Simulation summary

| compound | symmetry | method | net magnetization [μB per atom] |
|---|---|---|---|
| MgGaVO4 | Imma | r²SCAN+U | 0.00 |
| NaCu2HfCl8 | P-1 | r²SCAN+U+rVV10 | 0.00 |
| LiAgZnF6 | P42nm | DFT (r2SCAN) | 0.00 |
| Ni2Pd8Ag | C2/m | DFT (r2SCAN) | 0.40 |
| Magnéli phase V8O15 | - | r²SCAN+U | 0.43 |
| Mg3ZrAg2 | P4/mmm | DFT (r2SCAN) | 0.00 |
| MoPt6Zn | P4/mmm | DFT (r2SCAN) | 0.00 |
| TiCuAu | I4mm | DFT (r2SCAN) | 0.00 |
| Ba3Ce2ThBi6 | C2/m | r²SCAN+rVV10 | 0.00 |
| TiCoIn5 | P4/mmm | DFT (r2SCAN) | 0.00 |
| NaGaCr4S8 | F-43m | DFT (r2SCAN) | 0.00 |
| ScHf3V8 | Cm | DFT (r2SCAN) | 0.00 |
| Tl2Au2PuSe4 | C2/m | r²SCAN+rVV10 | 0.00 |
| Mg7Ti | Fm-3m | DFT (r2SCAN) | 0.00 |
| ScMn3Ge2 | P63/mmc | DFT (r2SCAN) | 0.47 |
| Cs3Ca2US6 | C2/m | r²SCAN+rVV10 | 0.08 |
| KSrPuCl6 | P-31c | r²SCAN+U | 0.56 |
| NiMnV4O12 | C2 | r²SCAN+U | 0.39 |
| Ca2Ni4IrSb3 | P-4m2 | DFT (r2SCAN) | 0.12 |
| Mg2Al3VS8 | R-3m | DFT (r2SCAN) | 0.00 |
| ReMnIr6 | P4/mmm | DFT (r2SCAN) | 0.00 |
| V2MnFe | Fm-3m | DFT (r2SCAN) | 0.25 |
| La4SnSbN | Cmcm | r²SCAN+rVV10 | 0.19 |
| Sc2MnPd | P4/mmm | DFT (r2SCAN) | 0.83 |